Calculated properties

## reaction Ru(CH2CHCHCH2)(PhEt)* → Ru(cyclo[C(CHCH3)CHCHCHCHCH])(CH2CHCHCH2)* + H* on Ru(0001) precovered with 1.3 PhEt per nm², 1.59 nm² cell, PhEt: ethylbenzene
harmonic transition-state theory on RPBE//rev-vdW-DF2 results
remark: may be too fast, as any rise to the separated fragments isn't counted
log10 of the reactive uptake coefficient at 300 °C, excluding site blocking by the layer: -16.9

## MoO₂Br₂* → MoOBr₂* + O* on Mo(110) precovered with 5.3 H/nm², periodic surface cell of 1.12 square nanometres
harmonic transition-state theory on rev-vdW-DF2 results
remark: this method missed its lab check on clean surfaces' barriers; the barrier may be too high, as the path starts above the reactants' lowest state; may be too fast, as any rise to the separated fragments isn't counted
log10 of the reactive uptake coefficient at 300 °C, excluding site blocking by the layer: 0.0

## decomposition of *HCOOH to *HCO and *OH on CO-modified Rh(111) (CO coverage 6.0 nm⁻²), periodic surface cell of 1.01 square nanometres
harmonic transition-state theory on optB88-vdW//rev-vdW-DF2 results
remark: the same calculation in rev-vdW-DF2 missed its lab check on clean surfaces' barriers; the barrier may be too high, as the path starts above the reactants' lowest state; any barrier to entering the layer is left out
log10 of the reactive uptake coefficient at 300 °C, excluding site blocking by the layer: -1.5

## the reaction Ir(MeCp)(chd)* → Ir(cyclo[CH2CHCHCHCHCH])(MeCp)* + H* on Ir(111) precovered with 5.6 NH per nm², 1.61 nm² cell, chd: 1,3-cyclohexadiene
harmonic transition-state theory on RPBE//rev-vdW-DF2 results
remark: the layer has a lower arrangement that the search missed; the search may have missed a lower arrangement of the layer; may be too fast, as any rise to the separated fragments isn't counted
log10 of the reactive uptake coefficient at 300 °C, excluding site blocking by the layer: -22.0